compound	system	theory	remark	ETS − EIS, with the reactants adsorbed separately as the initial state [eV]
surface step Ti(CH₃)Cl₃* + H* → Ti(CH₃)Cl₂* + HCl* on the Al-terminated Al₃Ti(110) surface carrying 17.1 preadsorbed H per nm²	1.4 nm² cell	rev-vdW-DF2	this method missed its lab check on clean surfaces' barriers; the barrier may be too high, as the path starts above the reactants' lowest state; the surface itself rearranges; the layer rearranges into a higher form than its reference, and a lower one may exist; the search may have missed a lower arrangement of the layer; a lower path, on which other bonds change too, may exist	2.27